| compound | symmetry | system | method | remark | axial ⁹¹Zr hyperfine coupling b (A∥ = a + 2b) [MHz] |
|---|---|---|---|---|---|
| HfZrO4 | Pc | O vacancy adjacent to an O vacancy, polar orthorhombic phase, Hf and Zr in alternate (001) planes, charge +1, spin 1/2, on the O site with 1 Hf and 2 Zr at a mean 2.11 Å and the O site with 2 Hf and 2 Zr at a mean 2.19 Å, about C1 symmetry, nucleus: Zr with 5 O at 2.03 to 2.29 Å, 3.93 Å from the atom with the most spin | r2SCAN on HSE06 geometries | the isotropic part lacks core polarization; in a test radical the isotropic part was over 25% off the all-electron value | -9.67 |
| monoclinic ZrO2 | P21/c | vacancy of O next to a vacancy of Zr, charge -3, spin 1/2, on the O site with 3 Zr at a mean 2.09 Å, about C1 symmetry, nucleus: Zr with 6 O at 2.04 to 2.26 Å, with the most spin | HSE | hardly checked against measurements for such a metal; the orbital term is left out, and may be large; the isotropic part lacks core polarization | -15.6 |
| ZrSiO4 | I4_1/amd | N on the O site, charge 0, spin 1/2, about Cs symmetry, nucleus: Zr with 7 O at 2.12 to 2.30 Å and 1 N at 2.19 Å, 2.19 Å from the atom with the most spin | HSE | the isotropic part lacks core polarization | -1.03 |